CaPd2Pt2Ag (space group Imm2) by SevenNet-0 (machine-learned potential) => shear modulus (Hill average) 41.65 GPa, Young's modulus (Hill average) 112.9 GPa, Poisson's ratio (Hill average) 0.356, longitudinal speed of sound in a polycrystal 4.036 km/s, transverse speed of sound in a polycrystal 1.909 km/s, elastic Debye temperature 243.2 K
rhombohedral Cs₂RbInF₆ (space group No. 148) by PBEsol => density 4.606 g/cm³, mean distance to the nearest neighbour 2.331 Å, lattice constant a 6.740 Å, lattice constant c 15.95 Å, mean distance from the In site to its 6 nearest neighbours 2.090 Å
cubic TiNiCuAl (space group No. 216) by HSE12s => bulk modulus 160 GPa
orthorhombic Mg₃V₂O₈ (magnesium orthovanadate) (space group No. 64), (001) in-plane biaxial strain of -1% by DD-RSH-CAM => computed band gap 7.00 eV; vs observed: unstrained Mg3V2O8 (Cmce): optical gap 3.85 eV (fundamental absorption boundary, optical absorption)
cubic ZrWV₄ (space group No. 216) by OFR2 => computed band gap 0.00 eV
CaAu2Si2 (space group I4/mmm), on the lattice of CaAu2Ge2 by HSE06 => density of states within about 0.2 eV of the Fermi level 0.259 states/eV per atom
CoRu3Ni4 (space group P4/mmm) by TASK => density of states within about 0.2 eV of the Fermi level 1.311 states/eV per atom, spin polarisation near the Fermi level -25.16 %, largest spin moment on one atom 2.060 μB
orthorhombic TiV₂TaSi₄ (space group No. 25) by PBEsol => lowest optical phonon at the zone centre (negative if imaginary) 129.5 cm⁻¹, electron-phonon coupling constant λ 0.394, electrons' mean free path at 300 K 6.895 nm
rhombohedral ordered Sn₀.₁₂₅Si₀.₈₇₅ (space group No. 146), +4.5% biaxial strain parallel to (0001), zero out-of-plane strain by MS2 => energy relative to the unstrained cell 46.68 meV/atom, mean in-plane stress, positive in tension 7.658 GPa
orthorhombic WCr₂ (space group No. 69) by rev-vdW-DF2 => density of states within about 0.4 eV of the Fermi level 0.753 states/eV per atom
Ba2SrW2O9 (space group R-3m), +2.25% shear strain between [1-100] and [0001] by PBEsol (remark: without LO-TO splitting) => top optical phonon 872 cm-1
rhombohedral KLi₂Sb (space group No. 160) by PET-OMat-S+D3(BJ) (machine-learned potential) => lowest optical phonon at the zone centre (negative if imaginary) 63.93 cm⁻¹, mean lattice thermal conductivity at 300 K 2.566 W/(m K), lattice thermal conductivity across the c axis at 300 K 3.177 W/(m K), lattice thermal conductivity along the c axis at 300 K 1.345 W/(m K), mean lattice thermal conductivity at 300 K with a single isotope of each element 2.579 W/(m K)
cubic TiPdNiGa (space group No. 216), fixed TiPdNiAl cell by M06-SX => net moment 0.00 μB/atom
monoclinic NaAlS₂ (space group No. 15) by PBEsol => energy of formation -1.20 eV/atom
Rh2PdAuNi4Ge4 (space group I4mm), +1.6% biaxial strain in the (001) plane by BLYP => density of states within about 0.4 eV of the Fermi level 0.352 states/eV per atom
tetragonal Mg₂CdZn₂S₅ (space group No. 119) by LDA => energy of formation -1.07 eV/atom